{"formula": "ZnTe", "sg": "F-43m", "case": "(111) surface, 21.2 Å slab, with a stepped cut in a cell of 8.65 × 8.65 Å at 60°, on one of the slab's two faces, for the outermost Zn atom", "xc": "DFT-r2SCAN", "remark": "may depend on the slab's thickness", "Bader charge [e]": 0.54, "shortest Zn-Te distance [Å]": 2.542}
{"formula": "Ga2SeTe2 quintuple layer of α-In2Se3 type (Te-Ga-Te-Ga-Se from the top)", "case": "the polar form is the one with its fourfold metal below, in a form that is polar, but stacked as AbBaC, on the polar form's lattice", "xc": "DFT (LDA)", "remark": "not checked against measurements; rough, as the gap is nearly or fully closed; the gap closes away from the polar form, so it's sensitive to the k-mesh", "energy relative to the polar form [meV per 5-atom cell]": 4.86}
{"formula": "Rh(CF3C(O)CC(CF3)O)(CO)2(ads) → Rh(CO)2(ads) + CF3C(O)CC(CF3)O(ads) on Rh(100)", "xc": "rev-vdW-DF2", "remark": "this method puts whole depositions too far uphill", "reaction energy (each species adsorbed separately) [eV]": -0.46}
{"formula": "wurtzite aluminum nitride", "sg": "P6_3mc, no. 186", "case": "Li–H defect pair (Li(Al)–H(i)), charge -1, atom: Li with 1 H at 1.76 Å, 4 N at 1.92 to 2.36 Å and 3 Al at 2.56 to 2.57 Å, part of the defect", "xc": "PBEsol ΔSCF on r²SCAN geometries", "remark": "such values missed their lab check, which had only other elements", "core-level Li 1s binding-energy shift (relative to Li on Al's site at charge -2) [eV]": 0.88}